LDA run on ZrSnSe2Te2 (P3m1), on the lattice of ZrTiSe2Te2 finished: DOS within ~0.2 eV of EF = 0.451 states/eV per atom
PBEsol run on Co1 Ge1 Ti1 (P6̄2m), -3.6% strain along the [112̄0] axis, no transverse cell relaxation finished: DOS within ~0.2 eV of EF = 0.744 states/eV per atom, largest atomic spin magnetic moment = 0.000 μB, strain energy per atom = 17.19 meV atom⁻¹, axial stress under uniaxial loading (tensile positive) = -12.15 GPa
LDA run on Al3 Ir1 Ni1 Pt1 (P4mm) finished: DOS within ~0.2 eV of EF = 0.307 states/eV per atom
HSEsol run on Mo6GeSi2 (P-62m) finished: DOS within ~0.2 eV of EF = 0.378 states/eV per atom